{"compound": "Cd2ReC2", "space_group": "Imm2", "method": "WC", "density of states within about 0.2 eV of the Fermi level [states/eV per atom]": 0.389}
{"compound": "ZnCdAl", "space_group": "P4mm", "system": "-3% strain applied along the [110] axis", "method": "SCAN", "density of states within about 0.2 eV of the Fermi level [states/eV per atom]": 0.256, "mean Fermi velocity [10⁵ m/s]": 10.72}
{"compound": "copper metasilicate", "space_group": "Pmn2_1", "system": "pressure: 2 GPa", "method": "PBE+D3(BJ)", "density of states within about 0.2 eV of the Fermi level [states/eV per atom]": 0.367}
{"compound": "Fe3GeS4O", "space_group": "P-6m2", "method": "GGA-PBEsol", "density of states within about 0.2 eV of the Fermi level [states/eV per atom]": 1.110, "spin polarisation near the Fermi level [%]": -48.10, "largest spin moment on one atom [μB]": 3.124}
{"compound": "InSbTe3", "space_group": "Immm", "system": "using the BiSbTe3 cell parameters", "method": "GGA-PBE", "density of states within about 0.2 eV of the Fermi level [states/eV per atom]": 0.431}
{"compound": "Al3N2As", "space_group": "P3m1", "method": "GGA-PBE", "density of states within about 0.2 eV of the Fermi level [states/eV per atom]": 0.178, "Drude plasma energy (mean over directions) [eV]": 4.113, "Drude plasma energy (in the basal plane) [eV]": 4.408, "resistivity times mean free path, ρλ (mean over directions) [10⁻¹⁶ Ω m²]": 20.75, "resistivity times mean free path, ρλ (in the basal plane) [10⁻¹⁶ Ω m²]": 18.54}
{"compound": "NaTl-type lithium aluminide", "system": "under biaxial strain of -1% in the (111) plane", "method": "LDA (VWN)", "density of states within about 0.2 eV of the Fermi level [states/eV per atom]": 0.174, "mean Fermi velocity [10⁵ m/s]": 5.436}
{"compound": "NbRuB", "space_group": "P-62m", "system": "[11-20] axis strained by +3%, remaining dimensions unchanged", "method": "GGA-PBE", "density of states within about 0.2 eV of the Fermi level [states/eV per atom]": 0.675, "uniaxial stress, positive in tension [GPa]": 12.57}
{"compound": "Ag4CuAl5", "space_group": "P-6m2", "method": "GGA-PBE", "density of states within about 0.2 eV of the Fermi level [states/eV per atom]": 0.261}
{"compound": "GeIn2S2Te2", "system": "sheet, on the lattice of GeBi2S2Te2", "method": "GGA-PBE", "density of states within about 0.2 eV of the Fermi level [states/eV per atom]": 0.279}
{"compound": "alpha-tungsten monoboride", "method": "r²SCAN", "density of states within about 0.2 eV of the Fermi level [states/eV per atom]": 0.280}
{"compound": "Mn6TaPtN2", "space_group": "P4/mmm", "method": "GGA-PBE", "remark": "doubtful", "density of states within about 0.2 eV of the Fermi level [states/eV per atom]": 0.732, "spin polarisation near the Fermi level [%]": 6.93, "largest spin moment on one atom [μB]": 3.328}